Simulation summary

HSE06 hybrid DFT gives FeCoGa in I4mm an average DOS within approximately ±0.2 eV of the Fermi level of 0.390 states/eV per atom, a spin polarisation in the vicinity of the Fermi level of -49.68 % and a largest local spin magnetic moment μ_spin of 3.025 Bohr magnetons.

TASK predicts that TiSnTaS6 in R3 (+0.8% biaxial strain in the (0001) plane) has an average DOS within approximately ±0.2 eV of the Fermi level of 0.197 states/eV per atom.

WC predicts that Mn2FePd6 in Fmmm (+4.5% shear strain between [100] and [010]) (remark: not the ground state) has an average DOS within approximately ±0.2 eV of the Fermi level of 0.850 states/eV per atom, a spin polarisation in the vicinity of the Fermi level of -27.37 % and a largest local spin magnetic moment μ_spin of 3.627 Bohr magnetons.

DFT (PBEsol) gives FeNiAl2 in P4/mmm an average DOS within approximately ±0.2 eV of the Fermi level of 0.573 states/eV per atom and an average Fermi velocity of 3.114 10⁵ m/s.

DFT-LDA predicts that BaSrCaLaTe4 in P2/m has an average DOS within approximately ±0.2 eV of the Fermi level of 0.305 states/eV per atom.

mBEEF gives Ir2PtCu in P4/mmm an average DOS within approximately ±0.2 eV of the Fermi level of 0.939 states/eV per atom and an average Fermi velocity of 4.255 10⁵ m/s.

DFT (PBEsol) gives In2NSb in R3m an average DOS within approximately ±0.2 eV of the Fermi level of 0.380 states/eV per atom and an average Fermi velocity of 5.006 10⁵ m/s.

r2SCAN meta-GGA gives Ru4CuAl5 in P4/mmm an average DOS within approximately ±0.2 eV of the Fermi level of 0.576 states/eV per atom.